| formula | symmetry | system | theory | remark | result |
|---|---|---|---|---|---|
| Ba2YNbO6 | Fm-3m | +0.75% biaxial strain in the (001) plane | r2SCAN | - | energy relative to the unstrained cell 1.495 meV/atom; mean in-plane stress, positive in tension 2.376 GPa |
| monoclinic Ni4SiGe3 | Pm, no. 6 | +1% [010] uniaxial strain | PBEsol | doubtful | energy relative to the unstrained cell 0.209 meV/atom |
| CeNi4Si | Cmmm | +0.75% biaxial strain in the (001) plane | PBE | - | energy relative to the unstrained cell 1.234 meV/atom; mean in-plane stress, positive in tension 1.698 GPa |
| AgCuAl6 | P4/mmm | -0.8% biaxial strain in the (001) plane | EAM (force field) | - | energy relative to the unstrained cell 0.794 meV/atom; mean in-plane stress, positive in tension -0.985 GPa |